Simulation summary

r2SCAN gives the (11-20) surface of InNiO3 (space group R3c) (7.8 Å film) a maximum local spin moment of 1.055 Bohr magnetons.